DFT results

According to RPBE//r2SCAN+rVV10, the reaction O-WF5* + H → O-WF4* + HF (ligand's removal by a hydrogen atom; following O-H* + WF6 → O-WF5* + HF; the grafted W is bonded to one O of the surface) on α-cristobalite SiO$_{2}$(101) surface with 4.9 single silanol groups/nm² (1.63 nm² supercell) (remark: not checked against measurements) has an E$_{act}$ (adsorbed reactants → TS) of 0.41 eV, an E(TS) − E(separated reactants) of 0.42 eV and a reverse energy barrier from the product state before desorption of 1.29 eV.
At the r2SCAN+rVV10 level, the etch step *ZnBr + HBr(g) → *ZnBr-Br + H (on 1 O) (HBr splitting its H-Br bond; once the site has reacted with 1 HBr) on bare surface of noncrystalline InGaZnO$_{4}$ (at a site with one Zn that starts bonded to O at 1.95, O at 2.03, O at 2.04 and Br at 2.41 Å, 1.16 nm² cell) (remark: not checked against measurements; a barrierless path may exist; one patch of a glass that a learned potential made) shows an E$_{act}$ (adsorbed reactants → TS) of 0.04 eV, a ΔE‡ measured from the separated reactants of -0.30 eV, a reverse barrier height of 0.60 eV and an E$_{a}$,overall (largest value of later-state energy minus earlier-state energy) of 0.04 eV.
According to PBE0-D3(BJ) on r2SCAN+rVV10 geometries, the reaction Ti-O + H2 → Ti-H + H-O of one molecule with one Ti-O bond in amorphous TiO2 (at one 2.22 Å bond picked as typical, with the attacked Ti bonded to 6 O, and the leaving O to 4 Ti at angles of 101°, 109° and 141° to the bond) (remark: barely checked against measurements; a learned potential made the glass; other bonds change too; probably about 0.2 eV too low, to judge by coupled cluster on molecules; the search is unsure in glasses with a metal; reducing the cations instead may be far more favourable) has an E$_{a}$ (from the molecule's lowest state next to the bond) of 1.88 eV.
According to ωB97M-V//r2SCAN+rVV10, the reaction C6H11O* + H2 → C6H12O + H* at a full inhibitor layer of 3-hexyne (bound by hexyne + H* → C6H11*; 3.0 per nm²) on hydroxylated m-ZrO$_{2}$(-111) with 4.5 bridging OH/nm² (1.33 nm² supercell) (remark: r2SCAN+rVV10 missed its lab check on layers' densities and losses; a higher saddle may lie on the way) has a surface reaction barrier starting from the adsorbed state of 1.47 eV and a transition-state energy referenced to the reactants at infinite separation of 1.38 eV.
According to HSE06-D3(BJ)//r2SCAN+rVV10, the etch step (*Ge)2(*SiH)SiF + HF(g) → (*Ge)2SiF2 + *SiH2 (HF breaking the Si-Si dimer bond; Ge in place of two of the site's Si neighbours) on Si(100) 2×1 with both atoms of every dimer bearing one H (1.18 nm² surface cell) (remark: r2SCAN+rVV10 missed its lab check on barriers) has an E(TS) − E(adsorbed state) of 1.56 eV, an energy of the TS referenced to the separated reactants of 1.24 eV and an activation energy of the reverse reaction of 2.63 eV.
According to r2SCAN on r2SCAN+rVV10 geometries, the reaction Si-O + HF → Si-F + H-O of one molecule with one Si-O bond in a-Zn$_{2}$SiO$_{4}$ (scission of one typical 1.65 Å bond, first shell of attacked Si: 4 O, of departing O: 1 Si + 2 Zn, O-centered angles involving this bond 117° and 134°) (remark: barely checked against measurements; a learned potential made the glass; other bonds change too; probably about 0.2 eV too low, to judge by coupled cluster on molecules; the search is unsure in glasses with a metal; the highest of 3 saddles; includes the molecule's move from another atom, where it may react more easily) has an E$_{a}$ (from the molecule's lowest state next to the bond) of 1.01 eV.
According to HSE06-D3(BJ)//r2SCAN+rVV10 with a CCSD(T) cluster correction, the reaction H(g) + H* → H2(g) (abstraction by a radical) at a surface C atom on H-covered diamond(111) (0.88 nm² cell) (remark: r2SCAN+rVV10 missed its lab check on barriers) has a barrier height referenced to the adsorbed state of 0.25 eV, an apparent barrier referenced to separated reactants of 0.31 eV, an energy barrier of the reverse surface reaction, from adsorbed products of 0.44 eV and a max(E$_{j}$ − E$_{i}$) over all states i and later states j of the reaction path, including the desorbed state of 0.31 eV.
According to HSE06-D3(BJ)//r2SCAN+rVV10, the reaction MoOCl4* + H2 → MoHOCl3* + HCl on a-Ta$_{2}$O$_{5}$ slab with 4.7 OH per nm² following the reaction MoCl$_{5}$ → MoCl$_{4}$(ads) + Cl(ads) (one O migrates from the surface onto Mo during relaxation of the product) (1.27 nm² supercell) (remark: not checked against measurements; one patch of a glass that a learned potential made; the precursor's own reaction is doubtful; the reference surface relaxed to a lower form; the slab has a lower form) has a surface reaction barrier starting from the adsorbed state of 1.24 eV, a transition-state energy referenced to the reactants at infinite separation of 1.10 eV, a reaction energy from the separated reactants to the adsorbed products of 0.71 eV, a ΔE$_{rxn}$ (separated reactants → separated products) of 1.14 eV and an energy cost of desorbing the volatile by-product of 0.43 eV.
According to r2SCAN+rVV10, the etch step *AlH2 + *H → AlH3(g) (the Al is an adatom, and takes H from the terrace) on Al(111) with 3.6 H per nm² on its terrace (1.10 nm² cell) (remark: not checked against measurements; a higher saddle may lie on the way; the saddle may be that of another motion) has an activation energy E$_{a}$ of 0.03 eV, a transition-state energy relative to the adsorbed products of 0.50 eV and a largest cumulative energy rise from any state to a later one on the reaction and desorption pathway of 1.36 eV.
At the RPBE//r2SCAN+rVV10 level, the reaction Ge-H* + AlMe3 → Ge-AlMe2* + CH4 (ligand exchange on a hydrogen-ended surface) on Ge(100)-(2×1), with one H on each dimer atom (1.28 nm² cell) (remark: not checked against measurements) shows a barrier height referenced to the adsorbed state of 0.69 eV, an apparent barrier referenced to separated reactants of 0.99 eV, an energy barrier of the reverse surface reaction, from adsorbed products of 1.44 eV and a max(E$_{j}$ − E$_{i}$) over all states i and later states j of the reaction path, including the desorbed state of 0.99 eV.
At the r2SCAN+rVV10 level, the etch step (*Cl)2(*O)3AlCl → the surface without it + AlCl3(g) (AlCl3 leaving; once the site has reacted with 3 HCl) on clean α-Al$_{2}$O$_{3}$(0001) (1.37 nm² surface cell) (remark: not checked against measurements; the products lie above the transition state; the saddle covers only part of the step) shows an activation energy E$_{a}$ of 2.45 eV and a largest cumulative energy rise from any state to a later one on the reaction and desorption pathway of 5.92 eV.
According to r2SCAN+rVV10, the reaction Si-H + H2O → Si-OH + H2 of one molecule with one Si-H bond in amorphous hydrogenated silicon with 10 at.% hydrogen content (simulated as H$_{12}$Si$_{108}$) (at one 1.5 Å bond picked for a low transition state, with the attacked Si bonded to H at 1.50, Si at 2.32, Si at 2.37 and Si at 2.38 Å, and the leaving H to 1 Si) (remark: barely checked against measurements; a learned potential made the glass; other bonds change too; probably about 0.2 eV too low, to judge by coupled cluster on molecules; includes the molecule's move from another atom, where it may react more easily) has an E$_{a}$ (from the molecule's lowest state next to the bond) of 1.97 eV.
According to HSE06-D3(BJ)//r2SCAN+rVV10, the reaction Zn (adatom) + In (top layer) → Zn (top layer) + In (adatom) (an adatom's exchange into the top layer) on bare InN(10-10) (1.61 nm² surface cell) (remark: not checked against measurements) has a reaction barrier of 0.98 eV and an activation energy of the reverse reaction of 1.63 eV.
At the HSE06-D3(BJ)//r2SCAN+rVV10 level, the reaction SiHCl3(g) → SiCl3* + H* (dissociative adsorption) at the two atoms of one dimer (bare Ge and bare Ge) on clean Si(001)-2x1 (2.36 nm² surface cell) (remark: r2SCAN+rVV10 missed its lab check on barriers) shows a barrier height referenced to the adsorbed state of 0.67 eV, an apparent barrier referenced to separated reactants of 0.05 eV, an activation energy of the reverse reaction of 2.08 eV and an overall kinetic barrier (largest cumulative energy climb between any state and a later one) of 0.67 eV.
According to rev-vdW-DF2//r2SCAN+rVV10, the reaction Mo(NMe2)4 → Mo(NMe2)3* + NMe2* (Mo(NMe2)4 = tetrakis(dimethylamido)molybdenum) on clean (110) surface of molybdenum (1.12 nm² supercell) (remark: r2SCAN+rVV10 missed its lab check on barriers; a higher saddle may lie on the way; other bonds change too; the adsorbed molecule has a nearly broken bond) has a surface reaction barrier starting from the adsorbed state of 0.05 eV.
At the HSE06-D3(BJ)//r2SCAN+rVV10 level, the etch step (*N)SiF3 + HF(g) → *NH + SiF4(g) (HF breaking the last Si-N back bond; once the site has reacted with 2 HF) on OH/NH-terminated β-Si$_{3}$N$_{4}$(0001) (6.0 OH/nm², 6.0 NH/nm²) (1.50 nm² surface cell) (remark: r2SCAN+rVV10 missed its lab check on barriers; a higher saddle may lie on the way; the reference surface relaxed to a lower form; the surface is metastable, as it has a lower form) shows an E$_{act}$ (adsorbed reactants → TS) of 1.07 eV, a ΔE‡ measured from the separated reactants of 0.46 eV and a backward activation energy E$_{a}$,b (adsorbed products as reference) of 1.40 eV.
At the RPBE//r2SCAN+rVV10 level, the reaction O-H* + Ir(acac)3 → O-Ir(acac)2* + Hacac (first ligand exchange) on hydroxylated monoclinic HfO2(-111), with 2.3 terminal OH and 2.3 bridging OH per nm² (1.31 nm² cell) (remark: r2SCAN+rVV10 missed its lab check on barriers; crowded by its periodic images) shows a barrier height referenced to the adsorbed state of 1.83 eV and a reverse barrier (from the adsorbed state) of 1.63 eV.
At the rev-vdW-DF2//r2SCAN+rVV10 level, the reaction O-H* + MoO2Br2 → O-MoO2Br* + HBr on native oxide of tungsten, modeled as amorphous WO$_{3}$ with 4.1 OH per nm² (1.46 nm² supercell) (remark: r2SCAN+rVV10 missed its lab check on barriers; one patch of a glass that a learned potential made) shows a surface reaction barrier starting from the adsorbed state of 0.63 eV and a transition-state energy referenced to the reactants at infinite separation of 0.05 eV.
According to optB88-vdW//r2SCAN+rVV10, the reaction Ru(chd)(CO)3 → RuC9H8O3* (in which its C bonds to the surface's N; Ru(chd)(CO)3 = tricarbonyl(1,3-cyclohexadiene)ruthenium) on pristine (100) surface of TiN (1.16 nm² supercell) (remark: r2SCAN+rVV10 missed its lab check on barriers; a structure isn't fully relaxed) has a surface reaction barrier starting from the adsorbed state of 0.86 eV and a transition-state energy referenced to the reactants at infinite separation of -0.48 eV.
At the r2SCAN+rVV10 level, the etch step ClF3(g) → ClF2 (on 1 O) + F (on 1 Mo) (ClF3 breaking its Cl-F bond) on clean α-MoO$_{3}$(010) (1.29 nm² surface cell) (remark: not checked against measurements; the slab may be too thin) shows an E(TS) − E(adsorbed state) of 0.52 eV, an energy of the TS referenced to the separated reactants of 0.12 eV, an activation energy of the reverse reaction of 0.09 eV and an overall barrier height, max(E$_{j}$ − E$_{i}$) for state j after state i of 0.52 eV.
At the rev-vdW-DF2//r2SCAN+rVV10 level, the reaction SiH4(g) → SiH3* + H* (dissociative adsorption; SiH3 goes to the As atom and H to the Ga atom) at two bonded surface atoms (bare Ga and bare As) on (111)A-oriented GaAs with a clean 2×2 surface (1.66 nm² surface cell) (remark: r2SCAN+rVV10 missed its lab check on barriers; a higher saddle may lie on the way) shows a barrier height referenced to the adsorbed state of 1.11 eV, an apparent barrier referenced to separated reactants of 0.91 eV, an activation energy of the reverse reaction of 0.67 eV and an overall kinetic barrier (largest cumulative energy climb between any state and a later one) of 1.11 eV.
At the r2SCAN+rVV10 level, the reaction Al-O + NH3 → Al-NH2 + H-O of one molecule with one Al-O bond in amorphous Zr2Al2O7 (at one 1.78 Å bond picked as typical, with the attacked Al bonded to 5 O, and the leaving O to 2 Al and 1 Zr at angles of 95° and 136° to the bond) (remark: barely checked against measurements; a learned potential made the glass; other bonds change too; probably about 0.2 eV too low, to judge by coupled cluster on molecules; the search is unsure in glasses with a metal; the attacked bond doesn't fully break) shows an E$_{a}$ (from the molecule's lowest state next to the bond) of 1.02 eV.
At the RPBE//r2SCAN+rVV10 level, the etch step *NbO + *F → NbOF(g) (the Nb is an adatom, and takes F from the terrace) on Nb(110) with 0.8 F per nm² on its terrace (1.23 nm² cell) (remark: not checked against measurements; its electronic state is in doubt) shows an activation energy E$_{a}$ of 0.74 eV and a transition-state energy relative to the adsorbed products of 0.69 eV.
According to r2SCAN+rVV10, the reaction Mo(NtBu)2(NMe2)2 → Mo(NtBu)(NMe2)2* + NtBu* (Mo(NtBu)2(NMe2)2 = bis(tert-butylimido)bis(dimethylamido)molybdenum) on clean (0001) surface of ruthenium (1.57 nm² supercell) (remark: this method missed its lab check on barriers; other bonds change too) has a surface reaction barrier starting from the adsorbed state of 0.44 eV, a transition-state energy referenced to the reactants at infinite separation of -3.76 eV and a highest energy barrier from a minimum lying on the path itself of 0.55 eV.
According to rev-vdW-DF2 on r2SCAN+rVV10 geometries, the reaction Si-O + H2O → Si-OH + H-O of one molecule with one Si-O bond in amorphous ZrSiO4 (at the bond with the lowest transition state found) (remark: barely checked against measurements; a learned potential made the glass; probably about 0.2 eV too low, to judge by coupled cluster on molecules; the search is unsure in glasses with a metal; includes the molecule's move from another atom, where it may react more easily) has an E$_{a}$ (from the molecule's lowest state next to the bond) of 0.80 eV.
According to RPBE//r2SCAN+rVV10, the ligand transfer F* + Al(CH3)3 → CH3* + AlF(CH3)2, which hands CH3 to a top Y atom (originally bonded to 8 F) on (010) YF$_{3}$ surface (1.66 nm² surface cell) (remark: r2SCAN+rVV10 missed its lab check on barriers; a higher saddle may lie on the way; a lower path may exist; the saddle may be that of another motion) has an E(TS) − E(adsorbed state) of 0.87 eV, an energy of the TS referenced to the separated reactants of 0.93 eV, a transition-state energy relative to the adsorbed products of 0.63 eV and a largest cumulative energy rise from any state to a later one on the reaction and desorption pathway of 0.93 eV.
According to r2SCAN+rVV10, the reaction Mo(CO)5* + H2 → Mo(CO)4(H2)* + CO on Cu2O(100) with 5.6 bridging OH per nm² (a model of copper's native oxide), carrying the product of Mo(CO)6 → Mo(CO)5* + CO (1.43 nm² cell) (remark: not checked against measurements; a lower path may exist; the ligand could probably leave far faster unaided) has a surface reaction barrier starting from the adsorbed state of 1.16 eV and a transition-state energy referenced to the reactants at infinite separation of 1.07 eV.
According to RPBE//r2SCAN+rVV10, the reaction Cl* + H2 → H* + HCl on Cu(100), with half a layer of Cl in fourfold hollows (c(2×2)) (1.01 nm² supercell) (remark: r2SCAN+rVV10 missed its lab check on barriers) has a surface reaction barrier starting from the adsorbed state of 1.46 eV and a transition-state energy referenced to the reactants at infinite separation of 1.49 eV.
According to r2SCAN+rVV10, the reaction AlMe2(OiPr) → AlCH3* + CH3* + C3H7O* (in which further bonds part too; AlMe2(OiPr) = isopropoxodimethylaluminium) on bare Co(0001) (0.84 nm² cell) (remark: this method missed its lab check on barriers; a higher saddle may lie on the way; a lower path may exist; other bonds change too) has a surface reaction barrier starting from the adsorbed state of 0.70 eV, a transition-state energy referenced to the reactants at infinite separation of -1.19 eV and a highest energy barrier from a minimum lying on the path itself of 0.84 eV.